Calculated properties

formula & functional & remark & barrier height Φ$_{Bn}$ [eV] & barrier height Φ$_{Bp}$ [eV] \\
\hline
KNO$_3$ (11$\bar{2}$0) [R3m] with a Fe$_2$B (101) [I4/mcm] overlayer & r2SCAN+rVV10 with HSE06 band edges & this method failed a lab check: a barrier's change between two metals on one substrate & 0.82 & 4.23 \\